Compound  Space group  System  Method  Remark  Result
Mo_Al substitution at the Σ3 (111)[11̄0] STGB in CsCl-type NiAl  -  7.04 solute atoms/nm²  r2SCAN + Landauer transport  this method missed its lab check on pure metals' clean boundaries; may not be converged  impurity-induced excess boundary resistance (resistance × area) 0.804 fΩ m²; ASR (area-specific resistance) 1.50 fΩ m²; mean electron reflectance 61.8 %; Landauer conductance divided by cross-sectional area 0.4114 ×10¹⁵ S/m²
polar orthorhombic (Pca21) Hf0.5Zr0.5O2 with Sn on 6.25% of the cation sites  -  (111) film at +2% biaxial strain, one quasi-random Hf15Zr15Sn2O64 cell  GGA-PBEsol  not checked against measurements  a-axis lattice constant 5.307 angstrom; b-axis lattice constant 5.070 angstrom; unit-cell parameter c 5.088 angstrom
In₃AlAs₄  P4̄3m  Li substitutional on Al (Li_Al), ordered phase of the alloy  HSE  not converged with the cell's size  ZPL energy for electron capture by the -1 charge state 0.86 eV; structural relaxation energy after a defect of charge -1 captures an electron 0.33 eV; average phonon energy ⟨ħω⟩ for electron trapping at a defect of charge -1 25 meV; lower-bound Huang-Rhys factor for capture of an electron by the defect with charge -1 13.5; classical barrier for electron capture by multiphonon emission at a center of charge -1 0.21 eV; photoluminescence peak energy for radiative recombination of a conduction-band electron with the defect in charge state -1 0.53 eV
monoclinic HfO₂  P2₁/c  pair made of a C substitutional on O and a Sn substitutional on Hf (C_O–Sn_Hf), charge -1, spin 1/2, on the O site with 4 Hf at a mean 2.20 Å, about C1 symmetry, nucleus: C with 1 Sn at 2.06 Å and 3 Hf at 2.24 to 2.31 Å, part of the defect and with the most spin  HSE  this charge is never the stable one  smallest-magnitude principal value of the ¹³C hyperfine tensor -25.2 MHz; middle principal component of the carbon-13 HFC tensor (ordered by magnitude) -26.3 MHz; A(¹³C) principal value (largest in magnitude) 159 MHz; part of the ¹³C hyperfine constant a_iso due to core-electron spin polarization -71.6 MHz
gallium zinc oxide (amorphous, 2 Ga per 1 Zn)  -  Ga atom (bonded to 4 O; 3.37 Å from the defect) at an O vacancy holding one H (charge +1; as H on metal; the missing O was bonded to 2 Ga and 1 Zn; nearest metals Zn at 1.9 Å, Ga at 2.0 Å, Ga at 2.5 Å, Ga at 3.1 Å and Ga at 3.2 Å)  r²SCAN  such values missed their lab check; a learned potential made the glass  ⁷¹Ga quadrupole coupling constant (C_Q) -9.3 MHz; η_Q 0.21
protonolysis reaction BBr(NH₂)₂(g) + NH₃(g) → B(NH₂)₃(g) + HBr(g)  -  -  PW6B95-D3(BJ)//ωB97X-D3(BJ)  the same calculation in ωB97M-V missed its lab check on activation energies  enthalpic barrier at 298 K from infinitely separated reactants along the singlet reaction path 19.9 kJ mol⁻¹
an α-In2Se3-type monolayer of Ga2Se3  -  in a form with both metals fourfold, on its own relaxed lattice  DFT-LDA  not checked against measurements; the gap closes away from the polar form, so it's sensitive to the k-mesh  total energy minus that of the polar structure 85.28 meV per 5-atom cell
polar orthorhombic (Pca21) Hf0.5Zr0.5O2 with Be on 3.12% of the cation sites and compensating vacancies on 1.56% of the O sites  -  (111) film at +2% biaxial strain, one quasi-random Zr16Hf15BeO63 cell, uniform polarization reversal with oxygen crossing the cation planes, through Pbcm  HSE06 on r2SCAN+rVV10 geometries  -  theoretical energy gap (at the transition state) 5.1 eV
atomic Cl adsorbed on Co/Si-terminated CoSi(100) precovered with 3.2 Me-amd per nm²  -  1.56 nm² cell, Me-amd: N,N'-dimethylacetamidinate  RPBE//rev-vdW-DF2  the same calculation in rev-vdW-DF2 missed its lab check on clean surfaces; the layer rearranges into a lower form than its reference; the clean surface's cell may differ in width  change in E_ads with respect to the pristine surface (positive = less strongly bound) 0.17 eV
gas-phase oxidative addition Rh(EtCp) + H2O → RhH(EtCp)(OH)  -  -  PBE0-D3(BJ)//ωB97X-D3(BJ)  the same calculation in ωB97M-V missed its lab check on activation energies  ΔH‡(298 K) relative to separated reactants on the triplet surface 34.4 kJ mol⁻¹
α-cristobalite SiO₂(101) surface with 4.9 single silanol groups per nm²  -  C atom (in a molecule with no bond to the surface; bonded to 3 H and C; one of 2 alike) of intact adsorbed SiH3(NEt2), adsorbate coverage of 0.61 per nm²  r2SCAN on r2SCAN+rVV10 geometries  -  net Bader charge of the carbon atom in the ground state 0.00 e; atoms-in-molecules (AIM) charge on C with the core vacancy present and its charge counted -1.08 e; extra electrons in the adsorbate's Bader volumes with the core hole relative to the ground state (overestimate of charge transfer) 0.06; highest minus lowest initial-state C 1s core-level shift (CLS) among like atoms 0.09 eV
underdense amorphous InGaZnO₄ of density 5.24 g/cm³  -  O atom (neighbours Ga at 1.82 Å (which has 4 O), Zn at 1.88 Å (4 O), In at 2.16 Å (5 O)), sample 7, generated by quenching, no defect introduced, smeared by 1 eV, energy axis anchored to the peak position measured for ZnO  r2SCAN with half a core hole  not checked against measurements; a learned potential made the glass  X-ray absorption cross-section σ at O K-edge peak 1 of 4 1.29 Mb; cross section at the 2nd of 4 maxima in the O K-edge NEXAFS 0.92 Mb; absolute height of the 3rd of 4 oxygen K-edge absorption peaks 1.00 Mb; oxygen K-edge X-ray absorption cross section at peak 4 of 4 0.47 Mb